Simulation summary

Calculations on Hg5S2Se3 (space group #119) with PBEsol yield a stiffness matrix element C44 of 21.59 GPa, a Poisson's ratio νH in the Hill approximation of 0.378, an isotropic aggregate VP of 3.063 km/s, a vt (polycrystal) of 1.356 km/s and a ΘD (elastic) of 151.1 K.

With PET-OMat-S (machine-learned potential), we obtain for Al4BNAs4 (space group #160) a stiffness matrix element C44 of 37.58 GPa, a Poisson's ratio νH in the Hill approximation of 0.291, an empirical Vickers hardness estimate of 6.093 GPa, an isotropic aggregate VP of 5.978 km/s, a vt (polycrystal) of 3.247 km/s and a ΘD (elastic) of 405.9 K.